First-principles data

r2SCAN+rVV10 predicts that glassy Hf20.8Al8.4Zr4.7La2.5O55.9N7.6 (remark: a learned potential made the glass) has a density (d) of 7.658 g/cc, an elastic modulus of 152 GPa, a mean number of nearest neighbours around a cation of 5.95, a bond length averaged over all bonds of 2.099 Å and an energy of formation of -3.36 eV per atom. r2SCAN+rVV10 gives glassy Si-Y-Li-O (cation ratio Si:Y:Li = 50:40:10) (remark: a learned potential made the glass) a density (d) of 3.605 g/cc, an elastic modulus of 83.2 GPa, a mean number of nearest neighbours around a cation of 4.91, a bond length averaged over all bonds of 2.002 Å and an energy of formation of -3.31 eV per atom. r2SCAN with HSE06's shift gives glassy Hf27.9Al7.4O60.1N4.5 (remark: a learned potential made the glass) a computed E_Tauc of 4.50 eV and an optical constant n at 633 nm of 2.077. r2SCAN with HSE06's shift gives amorphous Ge31Sb29S25Te15 (remark: a learned potential made the glass; this method failed a lab check: Tauc gap, between like materials) a computed E_Tauc of 0.417 eV. r2SCAN with HSE06's shift predicts that glassy silicon-tellurium (37 at.% Si and 63 at.% Te) (remark: a learned potential made the glass; this method failed a lab check: Tauc gap, between like materials) has a computed E_Tauc of 1.14 eV. r2SCAN+rVV10 gives glassy germanium-tellurium-selenium-sulfur (5 at.% Ge, 5 at.% Te, 19 at.% Se and 71 at.% S) (remark: a learned potential made the glass) a density (d) of 2.768 g/cc, an elastic modulus of 10.5 GPa, a CN_avg of 2.11, a bond length averaged over all bonds of 2.189 Å and an energy of formation of 0.0519 eV per atom. r2SCAN with HSE06's shift gives amorphous Hf65Mg18Al17 oxide (remark: a learned potential made the glass) a computed E_Tauc of 5.55 eV and an optical constant n at 633 nm of 1.982. r²SCAN gives glassy (In0.56Ga0.29Al0.15)2O3 (remark: a learned potential made the glass) a low-frequency dielectric constant of 13.4. r2SCAN with HSE06's shift predicts that glassy B26.9Al15.8O43.5N13.7 (remark: a learned potential made the glass) has a computed E_Tauc of 5.52 eV and an optical constant n at 633 nm of 1.680. r2SCAN+rVV10 gives glassy Sn-In-Hf-Zn-O (cation ratio Sn:In:Hf:Zn = 41:28:24:7) (remark: a learned potential made the glass) a density (d) of 7.281 g/cc, an elastic modulus of 122 GPa, a mean number of nearest neighbours around a cation of 5.84, a bond length averaged over all bonds of 2.100 Å and an energy of formation of -2.25 eV per atom. r2SCAN+rVV10 predicts that glassy (Ge0.52Zr0.3Hf0.18)O2 (remark: a learned potential made the glass) has a density (d) of 5.528 g/cc, an elastic modulus of 94.3 GPa, a mean number of nearest neighbours around a cation of 5.36, a bond length averaged over all bonds of 1.980 Å and an energy of formation of -2.65 eV per atom. r2SCAN+rVV10 predicts that glassy Ta-Al-Ge-O (cation ratio Ta:Al:Ge = 49:36:15) (remark: a learned potential made the glass) has a density (d) of 5.864 g/cc, an elastic modulus of 98.1 GPa, a mean number of nearest neighbours around a cation of 5.00, a bond length averaged over all bonds of 1.886 Å and an energy of formation of -2.87 eV per atom. r2SCAN+rVV10 predicts that glassy germanium-tellurium-selenium (44 at.% Ge, 12 at.% Te and 44 at.% Se) (remark: a learned potential made the glass) has a density (d) of 4.803 g/cc, an elastic modulus of 24.6 GPa, a CN_avg of 2.87, a bond length averaged over all bonds of 2.503 Å and an energy of formation of -0.110 eV per atom. r2SCAN+rVV10 gives glassy Si-Ti-Na-O (cation ratio Si:Ti:Na = 71:17:12) (remark: a learned potential made the glass) a density (d) of 2.440 g/cc, an elastic modulus of 66.1 GPa, a mean number of nearest neighbours around a cation of 4.27, a bond length averaged over all bonds of 1.781 Å and an energy of formation of -2.98 eV per atom. r2SCAN+rVV10 predicts that glassy Hf-Nb-W-Zr-O (cation ratio Hf:Nb:W:Zr = 31:25:23:21) (remark: a learned potential made the glass) has a density (d) of 6.214 g/cc, an elastic modulus of 85.6 GPa, a mean number of nearest neighbours around a cation of 5.92, a bond length averaged over all bonds of 2.023 Å and an energy of formation of -3.06 eV per atom. r2SCAN+rVV10 predicts that amorphous Hf51Zr29Si20 oxide (remark: a learned potential made the glass) has a density (d) of 6.792 g/cc, an elastic modulus of 126 GPa, a mean number of nearest neighbours around a cation of 5.90, a bond length averaged over all bonds of 2.048 Å and an energy of formation of -3.53 eV per atom.